Simulation summary

Task: estimate the PBE result for Ge2InSb3Se8 in C222.
Answer: computed band gap 0.00 eV

When SiO2 (phase not stated) is measured, the band gap is 9.0 eV (indirect).
Q: What does rSCAN give for silica (SiO2) in I-4?
A: The computed band gap is 6.25 eV.

Q: What does PBE give for MnNbP2 in P-3m1 (at 1.5 GPa)?
A: The computed band gap is 0.00 eV.

Task: estimate the HSEsol result for Y2ScTaO7 in Cmmm.
Answer: computed band gap 4.59 eV

Measurements on unstrained ZnSe (zincblende, F-43m) find a band gap of 2.82 eV (direct).
Q: What does HSE06@PBE give for zinc selenide (ZnSe) ((001) biaxial strain, ε_∥ = +2%, ε_⊥ = 0)?
A: The computed band gap is 2.13 eV.

When AgBr (Fm-3m) is measured, the band gap is 2.71 eV (indirect).
Q: What does LDA give for silver bromide (AgBr) in Fm-3m?
A: The computed band gap is 0.37 eV.

Task: estimate the HSE06@PBE result for lithium calcium germanate (Li2CaGeO4) in I-42m.
Answer: computed band gap 6.11 eV

Q: What does PBE give for LaMn2NaO6 in P4/mmm (spin-polarized, FM)?
A: The computed band gap is 0.00 eV.

Task: estimate the GW (G₀W₀@PBEsol) result for S3SeSn2 in Pm (+3% (100) biaxial strain).
Answer: computed band gap 1.14 eV

Q: What does GLLB-SC give for O5SbTa in Pm?
A: The computed band gap is 3.64 eV.

Task: estimate the r2SCAN result for Hf2O8VZr in Cmmm (-3.6% (001) biaxial strain).
Answer: computed band gap 0.59 eV

Q: What does PBE+D3 give for BrIIn2O2 in P4mm (in the unit cell of Bi2O2BrI) (remark: doubtful: the gap is so narrow that the bands may be crossed or inverted)?
A: The computed band gap is 0.02 eV.

Q: What does PBEsol give for Rb2NiTe2 in Immm (+2% uniaxial strain along [010])?
A: The computed band gap is 0.32 eV.

Task: estimate the PBE result for γ-germanium nitride in Fd-3m.
Answer: computed band gap 1.90 eV

Q: What does optB88-vdW give for LiNaSe2 in P6_3/mmc?
A: The computed band gap is 0.48 eV.

Task: estimate the GW (G₀W₀@LDA) result for InAlSb2 in P3m1 (+1.8% shear strain between [11-20] and [0001]).
Answer: computed band gap 0.84 eV

Q: What does HSE06 give for CuH3K in I4/mcm (-1.2% [110] uniaxial strain) (remark: doubtful: the step to a band edge, which was taken from another method's bands, may not hold here)?
A: The computed band gap is 0.00 eV.

Task: estimate the PBEsol0 result for As2B5P2Sb in I-4m2.
Answer: computed band gap 1.66 eV

Task: estimate the LDA result for Co3Pt2Si10 in I4/mmm (-1.5% (100) biaxial strain).
Answer: computed band gap 0.00 eV

Task: estimate the PBEsol result for F6KMg2Rb in P4/mmm ((001) biaxial strain, ε_∥ = -2.4%, ε_⊥ = 0).
Answer: computed band gap 7.52 eV

Q: What does LDA give for Sb5Sn in R32 (on the lattice of Au5Sn)?
A: The computed band gap is 0.00 eV.

Task: estimate the LAK result for Al2BaO6Sn in R32.
Answer: computed band gap 0.97 eV

Q: What does HSE06 give for TaVMo2O11 in R3m?
A: The computed band gap is 2.48 eV.

Q: What does PBE give for Co4GePb in P-6m2?
A: The computed band gap is 0.00 eV.

Task: estimate the LDA result for GaHgSSe in P-6m2.
Answer: computed band gap 0.00 eV

Q: What does LDA give for La2SSe2 in P-6m2 (-1.5% (10-10) biaxial strain)?
A: The computed band gap is 1.05 eV.

Q: What does PBE give for a sheet of AlAs2I2Nb?
A: The computed band gap is 0.50 eV.

Task: estimate the HSE06@PBE result for Mg3ZnF8 in Pmmm.
Answer: computed band gap 8.03 eV

Q: What does HSE06@PBE give for HfO8Zr3 in P1 ((001) biaxial strain, ε_∥ = -4.5%, ε_⊥ = 0)?
A: The computed band gap is 6.14 eV.

Experimentally, ZnGeN2 (orthorhombic, Pna21) has a band gap of 3.3 eV (direct).
Q: What does HSE06 give for zinc germanium nitride (ZnGeN2) in R3m?
A: The computed band gap is 0.33 eV.

Q: What does PBE0@PBE give for SSeZn2 in R3m (uniaxial [0001] strain of +2.4%, laterally clamped)?
A: The computed band gap is 3.13 eV.

Task: estimate the PBEsol0 result for MoSeTe in P6_3mc ((0001) biaxial strain, ε_∥ = +1.6%, ε_⊥ = 0).
Answer: computed band gap 1.66 eV